| Formula | Method | Remark | Result |
|---|---|---|---|
| PbBi2Te4 on MoS2 | HSE06 with r2SCAN's spin-orbit shift | - | calculated band gap Eg of MoS2 2.07 eV |
| In2Se3-oct/GaS vdW heterojunction | HSE06 with r2SCAN's spin-orbit shift | - | calculated band gap Eg of GaS 3.30 eV; calculated band gap Eg of In2Se3-oct 1.50 eV |
| MoTe2/BiClTe vdW heterojunction | r2SCAN+rVV10 with HSE06 band edges | this method failed a lab check: barrier for holes | valence band offset ΔEv (positive if lower in MoTe2) -0.875 eV |
| Zn0.5Cd0.5Se/Hg0.25Mg0.75S0.3125Se0.6875 on InP(001) | HSE06 with spin–orbit coupling | - | conduction band offset ΔEc (positive if lower in Zn0.5Cd0.5Se) 0.126 eV; valence band offset ΔEv (positive if lower in Hg0.25Mg0.75S0.3125Se0.6875) 0.488 eV; calculated band gap Eg of Zn0.5Cd0.5Se 1.75 eV; calculated band gap Eg of Hg0.25Mg0.75S0.3125Se0.6875 2.36 eV |
| Ti(10-10) (P6_3/mmc) on top of GaF3(10-14) (R-3c), coincidence cell 4 | r2SCAN+rVV10 | this method failed a lab check: work of separation | work of separation W_sep 3.52 J/m2 |
| InSiTe3(0001) (P-31m) on top of SrIn2P2(0001) (P6_3/mmc) | r2SCAN+rVV10 | - | work of separation W_sep 0.853 J/m2; minimum distance across the interface d_min 3.30 angstrom; interface dipole potential 0.463 eV |
| ZrB2(10-11) (P6/mmm) on top of BaAgP(0001) (P6_3/mmc) | r2SCAN+rVV10 | this method failed a lab check: work of separation | work of separation W_sep 0.849 J/m2 |
| a-SiO2/a-HfO2 interface with Sn–Li oxide interlayer (cation ratio 75:25) | r2SCAN meta-GGA | a learned potential made the glass | gate threshold voltage shift -0.307 V; thickness increase 2.29 angstrom; per-cation energy referenced to the corresponding crystalline oxide 0.380 eV |